When migration of the Rh interstitial in ZrB2 [P6/mmm, hexagonal] is calculated with DFT (r2SCAN), the magnetic moment of Rh (in the lowest state) is 0 μB, the relaxation volume (in the lowest state) is 27.6 Å³, the shortest Rh-B distance (in the lowest state) is 2.04 Å and the shortest Rh-Zr distance (in the lowest state) is 2.65 Å.